Crystal & Space group & System & Method & Remark & Isotropic HFCC of magnesium-25 [MHz] & ²⁵Mg axial hyperfine parameter b (A∥ = a + 2b) [MHz] \\
\hline
beta-Ga2O3 & - & Mg_Ga, charge 0, spin 1/2, on the Ga site with 6 O at a mean 2.00 Å, about C1 symmetry, nucleus: Mg with 6 O at 1.98 to 2.15 Å, part of the defect, 2.15 Å from the atom with the most spin & DD-PBE0 on HSE06 geometries & the isotropic part lacks core polarization & 1.91 & -0.29 \\
ordered Hf0.5Zr0.5O2 & Pc & Mg_Hf, polar orthorhombic phase, Hf and Zr in alternate (001) planes, charge -1, spin 1/2, about C1 symmetry, nucleus: Mg with 6 O at 2.10 to 2.21 Å, part of the defect, 2.11 Å from the atom with the most spin & r2SCAN on HSE06 geometries & the isotropic part lacks core polarization & 2.62 & -0.19 \\
O1 Zn1 & - & (Va_Zn–Mg_Zn) defect complex, charge +1, spin 3/2, about Cs symmetry, nucleus: Mg with 4 O at 1.92 to 1.98 Å, part of the defect, 4.74 Å from the atom with the most spin & PBEsol on HSE06 geometries & the isotropic part lacks core polarization & 0.42 & -0.04 \\
quartz (SiO2) & P3_221 & (P_Si–Mg_Si) defect complex, charge 0, spin 1/2, about C1 symmetry, nucleus: Mg with 4 O at 1.83 to 1.99 Å, part of the defect, 1.99 Å from the atom with the most spin & hybrid DFT (HSE06) & HSE06, which gave the structure, may spread the hole too far; the isotropic part lacks core polarization & 3.34 & -0.22 \\
bixbyite In2O3 & Ia-3 & (Mg_In–F_O) defect complex, charge +1, spin 1/2, on the In site with 6 O at a mean 2.18 Å, about C1 symmetry, nucleus: Mg with 5 O at 2.07 to 2.22 Å and 1 F at 2.14 Å, part of the defect, 2.22 Å from the atom with the most spin & hybrid DFT (HSE06) & the isotropic part lacks core polarization & 1.75 & -0.22 \\
Mg1 O1 & - & (Va_O–Va_Mg) defect complex, charge -1, spin 1/2, about C4v symmetry, nucleus: Mg with 5 O at 2.04 to 2.09 Å, with the most spin & hybrid DFT (HSE06) & the isotropic part lacks core polarization & -22.1 & -2.10 \\
4H-SiC & P63mc & Mg on Si's site, 4H polytype, charge -1, spin 1/2, on the quasi-cubic site of Si, about Cs symmetry, nucleus: Mg with 4 C at 2.06 to 2.18 Å, part of the defect, 2.18 Å from the atom with the most spin & hybrid DFT (HSE06) & the isotropic part lacks core polarization & 7.16 & -3.03 \\
rutile SnO2 & - & Mg_Sn, charge +1, spin 3/2, about Cs symmetry, nucleus: Mg with 6 O at 1.96 to 2.22 Å, part of the defect, 2.18 Å from the atom with the most spin & PBEsol on HSE06 geometries & a lower, rearranged state exists; the ground state is unsure; not a gapped ground state in this method; the isotropic part lacks core polarization & 1.41 & 0.02 \\
Si & - & Mg_Si, charge -1, spin 1/2, about C3v symmetry, nucleus: Mg with 4 Si at 2.49 to 2.66 Å, part of the defect, 2.66 Å from the atom with the most spin & DD-PBE0 on HSE06 geometries & the isotropic part lacks core polarization & 2.14 & -2.74 \\
Ga1 In1 O4 Zn1 & P2/m & (F_i–Mg_Zn) defect complex, Ga and Zn ordered in rows, charge 0, spin 1/2, about C1 symmetry, nucleus: Mg with 1 F at 1.88 Å and 5 O at 1.96 to 2.18 Å, part of the defect, 2.18 Å from the atom with the most spin & PBEsol on HSE06 geometries & a lower, rearranged state exists; the isotropic part lacks core polarization & 0.79 & -0.32 \\
β-Si3N4 & P63/m & Mg on Si's site next to O on N's site, charge 0, spin 1/2, on the N site with 3 Si at a mean 1.74 Å, about C1 symmetry, nucleus: Mg with 3 N at 1.91 to 2.00 Å and 1 O at 1.96 Å, part of the defect, 2.0 Å from the atom with the most spin & PBEsol on HSE06 geometries & the isotropic part lacks core polarization & 2.40 & -0.14 \\